When TlVF3 (space group P63mc) is calculated with r²SCAN+U, the volume is 17 Å³/atom.